First-principles data

Compound	Space group	Case	Functional	Remark	Result
NiAl	Pm-3m	step along [011] on the Al-ended (100) surface, unreconstructed, one layer high, from the vicinal (2 -1 1) surface with terraces 4.0 Å wide, third lowest-energy edge termination in PBEsol at midway chemical potentials, whose least coordinated atom is Al with 4 neighbours, with 1 more Al atom per period than the crystal and its terraces would have	LDA on rescaled PBEsol geometries	the same calculation in r2SCAN+rVV10 missed its lab check	step energy per repeat unit at the midpoint of the pure-element chemical potential limits 1389 meV; E_step per unit length (μ midway between the pure-element limits) 346.1 meV/Å; nickel-rich step-edge formation energy per repeat (μ_Ni at its pure-element value) 2099 meV; aluminum-rich step-edge formation energy per repeat (μ_Al at its pure-element value) 679 meV
nickel disilicide	-	close-packed B-type step (triangular microfacet) on the (111) surface, fluorite structure, unreconstructed, terrace ending in a whole Si-Ni-Si layer, one layer high, from the vicinal (553) surface with terraces 14.3 Å wide, second lowest-energy edge termination in PBEsol at midway chemical potentials, whose least coordinated atom is Ni with 4 neighbours, with 1 fewer Si atom per period than the crystal and its terraces would have	DFT (PBEsol)	the same calculation in r2SCAN+rVV10 missed its lab check	step energy per repeat unit at the midpoint of the pure-element chemical potential limits 857 meV; E_step per unit length (μ midway between the pure-element limits) 224.9 meV/Å; nickel-rich step-edge formation energy per repeat (μ_Ni at its pure-element value) 519 meV; silicon-rich step-edge formation energy per repeat (μ_Si at its pure-element value) 1196 meV
cubic ruthenium monoaluminide	Pm-3m	step (edge ∥ [011]) on the (100) surface (Al termination), unreconstructed, one layer high, from the vicinal (3 -1 1) surface with terraces 6.3 Å wide, third lowest-energy edge termination in PBEsol at midway chemical potentials, whose least coordinated atom is Al with 7 neighbours, with 1 fewer Al atom per period than the crystal and its terraces would have	DFT (PBEsol)	the same calculation in r2SCAN+rVV10 missed its lab check	step energy per repeat unit at the midpoint of the pure-element chemical potential limits 2390 meV; E_step per unit length (μ midway between the pure-element limits) 567.6 meV/Å; ruthenium-rich step-edge formation energy per repeat (μ_Ru at its pure-element value) 1776 meV; aluminum-rich step-edge formation energy per repeat (μ_Al at its pure-element value) 3004 meV
cubic iridium	Fm-3m	[11-2]-oriented open step edge on the (111) face, unreconstructed, one layer high, from the vicinal (243) surface with terraces 8.1 Å wide	r²SCAN+rVV10 on rescaled PBEsol geometries	this method missed its lab check	step energy per repeat unit along the edge 1390 meV; step formation energy β per unit length 295.0 meV/Å